compound, symmetry, theory, adsorption energy of whole H2 in RPBE [eV]
Ti2Mo5S13(0001) surface, "P63/m, no. 176", RPBE, -0.20